{"formula": "Ba1 Nb2 O6", "sg": "Pmma", "case": "under biaxial strain of -1.6% in the (010) plane", "xc": "EV93", "remark": "doubtful: the result may have an error that comes from the set-up or the analysis", "CBM effective mass [m0]": 0.68}
{"formula": "In1 Na1 O2", "sg": "R-3m", "xc": "MS-B86bl", "formation energy from the elements [eV atom⁻¹]": -1.56}
{"formula": "ScCuO3", "sg": "Pbcm", "case": "on the lattice of YCuO3", "xc": "r2SCAN", "absorption edge at α = 10 μm⁻¹ [eV]": 1.588, "reflectance at 589 nm [%]": 37.71, "refractive index at a wavelength of 589 nm": 2.928, "imaginary refractive index (589 nm)": 1.837, "refractive index at a wavelength of 193 nm": 2.167, "imaginary refractive index (193 nm)": 1.545}
{"formula": "Ir1 K1 O2", "sg": "P-3m1", "xc": "r2SCAN", "elastic constant C13 [GPa]": 42.27, "elastic constant C33 [GPa]": 246.8, "elastic constant C44 [GPa]": 25.74, "VRH Poisson's ratio": 0.309, "polycrystalline longitudinal elastic wave velocity vl [km/s]": 4.889, "transverse sound velocity vt of the polycrystalline aggregate [km/s]": 2.568}
{"formula": "As3 Mn4 P1", "sg": "Pm", "xc": "r2SCAN", "calculated band-gap energy [eV]": 0.00}
{"formula": "Ru2 Ta1", "sg": "P6422", "case": "P = 6 GPa", "xc": "r2SCAN", "relative volume variation [%]": -2.109}
{"formula": "Nb5 Ni1", "sg": "Cmmm", "case": "+2% [001] uniaxial strain", "xc": "r2SCAN", "density of states N(E) averaged over approximately EF ± 0.2 eV [states/eV per atom]": 0.975, "strain-induced change in total energy [meV per atom]": 3.444, "uniaxial stress σ (positive in tension) [GPa]": 3.324}
{"formula": "Cr1 Cu1 V2", "sg": "P4/mmm", "xc": "PBEsol", "incompressibility [GPa]": 215}
{"formula": "C2 Ti3", "sg": "R-3m", "case": "P = 5 GPa", "xc": "PBEsol", "average volume per atom [A^3/atom]": 11.4}
{"formula": "La2Rh3Cd", "sg": "R-3m", "case": "on the lattice of La2Rh3Zn", "xc": "HSE06", "density of states N(E) averaged over approximately EF ± 0.2 eV [states/eV per atom]": 0.360, "Voigt–Reuss–Hill shear modulus [GPa]": 47.05, "Hill Young's modulus EH [GPa]": 127.1, "elastic constant C11 [GPa]": 194.7, "elastic constant C12 [GPa]": 74.14, "elastic constant C13 [GPa]": 128.0}
{"formula": "As3 Ga1 In3 Sb1", "sg": "R3m", "case": "P = 4 GPa", "xc": "r2SCAN", "calculated smallest valence-to-conduction band gap at the same k-point [eV]": 0.377}
{"formula": "Ni2 Se1", "sg": "Cmcm", "xc": "vdW-DF-cx", "density of states N(E) averaged over approximately EF ± 0.2 eV [states/eV per atom]": 1.171}
{"formula": "NbWTi2O8", "sg": "C222", "xc": "r2SCAN", "cell parameter a [angstrom]": 5.570, "b lattice parameter [angstrom]": 8.806, "cell parameter along the c axis [angstrom]": 5.570, "crystallographic density Dx [g cm⁻³]": 6.084, "nearest-neighbor distance averaged over all atoms [angstrom]": 1.967}
{"formula": "Fe5Pt2PdNi2", "sg": "P4/mmm", "xc": "BLYP", "density of states N(E) averaged over approximately EF ± 0.2 eV [states/eV per atom]": 0.686, "DOS spin polarization near EF [%]": -52.37, "maximum site-projected spin moment [μB]": 2.782}
{"formula": "Ag2 Au9 Cu1", "sg": "Cmmm", "case": "P = 16 GPa", "xc": "r2SCAN", "average volume per atom [A^3/atom]": 15.6}
{"formula": "TaPt2Ni", "sg": "I4/mmm", "xc": "PBEsol", "polycrystalline longitudinal elastic wave velocity vl [km/s]": 4.956, "transverse sound velocity vt of the polycrystalline aggregate [km/s]": 2.622, "elastic-constant Debye temperature TD [K]": 359.5}
{"formula": "BaCoZnAl", "sg": "R3m", "case": "+4.5% biaxial strain in the (11-20) plane, other dimensions held", "xc": "r2SCAN", "remark": "doubtful", "strain-induced change in total energy [meV per atom]": 33.90}
{"formula": "Mo4 Nb1 W2", "sg": "C2/m", "case": "P = 8 GPa", "xc": "r2SCAN", "cell parameter a [angstrom]": 18.10, "b lattice parameter [angstrom]": 4.453, "cell parameter along the c axis [angstrom]": 2.726, "crystallographic density Dx [g cm⁻³]": 12.83, "nearest-neighbor distance averaged over all atoms [angstrom]": 2.703, "minimum distance from Mo to its nearest neighbors [angstrom]": 2.689}
{"formula": "As2 Bi1 Cd4 K4 Sb1", "sg": "I4mm", "case": "under biaxial strain of -3.6% in the (110) plane", "xc": "PET-OMat-S (machine-learned potential)", "average volume per atom [A^3/atom]": 29.9}
{"formula": "Sr2Cu2O5", "sg": "Pbam", "case": "+1.2% uniaxial strain along [100]", "xc": "PBEsol+DMFT", "calculated band-gap energy [eV]": 0.00}
{"formula": "TlGaF6", "sg": "R-3", "xc": "evGW@r2SCAN", "calculated band-gap energy [eV]": 7.37}
{"formula": "Pd2NiSn4", "sg": "R-3m", "case": "+3% uniaxial strain along [1-100]", "xc": "PBEsol", "density of states N(E) averaged over approximately EF ± 0.2 eV [states/eV per atom]": 0.372, "strain-induced change in total energy [meV per atom]": 4.231, "uniaxial stress σ (positive in tension) [GPa]": 2.228}
{"formula": "C8H18N2Te4", "sg": "C2/m", "xc": "HSE12", "calculated band-gap energy [eV]": 1.53}
{"formula": "Ga2 Hf6 Si1", "sg": "P4/mmm", "xc": "PBEsol", "density of states N(E) averaged over approximately EF ± 0.2 eV [states/eV per atom]": 1.012}
{"formula": "Cr1 Pt3", "sg": "Pmmn", "xc": "LDA", "remark": "not the ground state", "magnetic moment per atom [μB/atom]": 0.45, "experiment": "Cr1 Pt3 (Cu3Au type, Pm-3m): saturation moment per atom 0.545 μB (0 K, ordered state)"}
{"formula": "Zr2PtPd3Si4", "sg": "P-4m2", "xc": "PET-OMat-S (machine-learned potential)", "formation energy from the elements [eV atom⁻¹]": -0.76}
{"formula": "L12 VPd3", "case": "+4.5% [001] uniaxial strain", "xc": "TPSS", "magnetic moment per atom [μB/atom]": 0.32}
{"formula": "Ag1 Au2 Pb1", "sg": "Cmc21", "case": "under biaxial strain of -0.75% in the (100) plane", "xc": "N12", "remark": "doubtful", "density of states N(E) averaged over approximately EF ± 0.2 eV [states/eV per atom]": 0.368}
{"formula": "Pd1 Pt4 U1", "sg": "F-43m", "xc": "vdW-DF-cx", "average volume per atom [A^3/atom]": 16.9}
{"formula": "Au2 Ba4 Bi1 P1", "sg": "Pmmm", "xc": "HLE17", "CBM effective mass [m0]": 0.21}
{"formula": "Ba1 O6 P1 W1", "sg": "P312", "xc": "PBEsol", "formation energy from the elements [eV atom⁻¹]": -2.37}
{"formula": "Al5 Ni2 Ru3", "sg": "P2/m", "case": "under biaxial strain of +1.5% in the (001) plane", "xc": "r2SCAN", "cell parameter a [angstrom]": 6.570, "b lattice parameter [angstrom]": 3.068, "cell parameter along the c axis [angstrom]": 6.424, "crystallographic density Dx [g cm⁻³]": 7.125, "nearest-neighbor distance averaged over all atoms [angstrom]": 2.514, "minimum distance from Ni to its nearest neighbors [angstrom]": 2.508}